Computed values

Task: estimate the r²SCAN result for Mn₃NSn (space group Cmcm).
Answer: compression modulus 85 GPa

Q: What does r²SCAN+rVV10 give for AlB₂LaO₆ (space group C2/c)?
A: The theoretical minimum direct band gap is 5.36 eV.

Q: What does r²SCAN+U give for Cs₄Cu₅F₂₄GaLi₂ (space group P2/m)?
A: The formation energy from the elements is -2.32 eV per atom.

Task: estimate the r²SCAN+rVV10 result for InMoN₂ (space group C2/m).
Answer: net spin moment 0.00 μ_B/atom

Q: What does r²SCAN+rVV10 give for Sb₂Sn₂Te₅ (space group P3̄m1)?
A: The density is 6.39 g/cm^3, the energy relative to competing phases is 2 meV per atom and the energy of cohesion is 2.98 eV per atom.

Task: estimate the r²SCAN result for a (0 0 1)-oriented surface of Mn₂NdSi₂ (space group I4/mmm).
Answer: work function φ 2.49 eV

Task: estimate the r²SCAN+U result for O₆Ti₂W (space group P4₂/mnm).
Answer: V/N 10.8 Å3/atom

Q: What does r²SCAN give for CoPd₇Se₈ (space group P4̄)?
A: The V/N is 19.8 Å3/atom.

Q: What does r²SCAN give for Ba2MnAlN3 (space group P-1)?
A: The net spin moment is 0.71 μ_B/atom.

Task: estimate the r²SCAN result for B₆Fe₆Os₃ScY₂ (space group R3̄m).
Answer: compression modulus 164 GPa

Task: estimate the r²SCAN result for a (1 0 1̄)-oriented surface of O₇Ti₅ (space group C2/m).
Answer: surface energy γ 1.31 J/m^2

Task: estimate the r²SCAN+U result for CoFO₂Sr (space group Pnma).
Answer: theoretical Eg 2.85 eV

Task: estimate the r²SCAN result for HfIn (space group Cmcm) (spin polarisation off).
Answer: V/N 21.9 Å3/atom

Task: estimate the HSE06 result for B₂BaO₆Zr (space group R3̄).
Answer: theoretical Eg 6.06 eV

Task: estimate the HSE06 result for BaO₃Re (space group P6₃/mmc).
Answer: theoretical minimum direct band gap 2.52 eV, density 9.11 g/cm^3 and energy relative to competing phases 28 meV per atom

Q: What does GGA-PBEsol give for a (1 1 3)-oriented surface of GeHf₂Ni₉ (space group P4/mmm) (spin polarisation off)?
A: The surface energy γ is 2.24 J/m^2.

Q: What does r²SCAN+rVV10 give for GaSiSb (space group Pmn21)?
A: The density is 4.80 g/cm^3, the energy relative to competing phases is 72 meV per atom and the energy of cohesion is 3.61 eV per atom.

Task: estimate the r²SCAN result for CO₄Tl₄ (space group Cm).
Answer: density 7.51 g/cm^3, energy relative to competing phases 48 meV per atom and energy of cohesion 4.03 eV per atom

Q: What does r²SCAN give for As₆Ca₂Fe₆Sr (space group C2/m)?
A: The V/N is 19.1 Å3/atom.

Q: What does r²SCAN give for H₄LaY (space group P4/nmm)?
A: The compression modulus is 73 GPa.

Q: What does r²SCAN give for I₂Zn (space group P4̄m2)?
A: The density is 4.61 g/cm^3 and the energy of cohesion is 2.03 eV per atom.
Measurements on I2Zn (I41/acd) find a cohesive energy of 1.91 eV per atom (heats of formation). Measurements on I2Zn (hexagonal) find a density of 4.74 g/cm³.

Task: estimate the r²SCAN result for Nb8C (space group P4/mmm).
Answer: formation energy from the elements -0.13 eV per atom

Task: estimate the PBE0 result for B₁₄Ca₂Hf₇O₄₂Sr₅ (space group P1̄).
Answer: formation energy from the elements -3.08 eV per atom

Q: What does the learned potential PET-OMATPES, at its own relaxed structure and not DFT's give for Al₂MgNi (space group Cmcm)?
A: The equilibrium volume predicted by a machine-learned interatomic potential is 15.48 Å3/atom, the MLFF-predicted E_form after MLFF relaxation is -0.363 eV per atom and the energy relative to competing phases from a machine-learning potential at its own optimized geometries is 43 meV per atom.

Task: estimate the r²SCAN result for O₄PdSc₂ (space group I4/mmm).
Answer: density 5.33 g/cm^3, energy relative to competing phases 354 meV per atom and energy of cohesion 5.93 eV per atom

Task: estimate the r²SCAN result for Sr3Nb2As4 (space group P2).
Answer: formation energy from the elements -0.95 eV per atom

Q: What does r²SCAN give for CrGa₄Ge (space group P222₁)?
A: The maximum atomic magnetic moment μ_max is 1.36 Bohr magnetons, the μ0M is 0.00 T and the abs(P(EF)) is 5 %.

Q: What does r²SCAN give for MnFeAs2 (space group Pmn21)?
A: The net spin moment is 0.25 μ_B/atom.

Task: estimate the r²SCAN+rVV10 result for H2Si3CO5 (space group Cm).
Answer: V/N 15.1 Å3/atom

Q: What does r²SCAN+rVV10 give for AsLi₅O (space group Pnma)?
A: The density is 2.46 g/cm^3, the energy relative to competing phases is 30 meV per atom and the energy of cohesion is 3.30 eV per atom.

Task: estimate the r²SCAN result for a (1 7 0)-oriented surface of FeGeLaSi (space group Cmcm).
Answer: surface energy γ 1.12 J/m^2

Q: What does r²SCAN+rVV10 give for rocksalt PbSe?
A: The elastic shear modulus is 31 GPa and the Young modulus is 77 GPa.
In experiments on PbSe (Fm-3m), the shear modulus is 25.3 GPa (300 K, from measured sound speeds, ultrasonic pulse-echo) and the Young's modulus is 64.8 GPa.